Calculated properties

When the (010) surface plane of Sc₂S₃ (space group C2/m) (10.9 Å film) is calculated with r²SCAN+rVV10, the VBM depth below vacuum is 5.8 eV. When In4PAs3 (space group Cm) is calculated with HSE06+D3(BJ), the theoretical electronic band gap is 0.6 eV. When YScGaAl₃N₆ (space group C2) is calculated with DFT-LDA, the ΔHf is -1.4 eV atom⁻¹. When neutral interstitial arsenic in Ga₂PAs (space group R3m) (32-atom cell) is calculated with WC (remark: doubtful), the total magnetic moment per cell is 0.000 μ_B and the largest single-site spin moment (m_max) is 0.000 μ_B.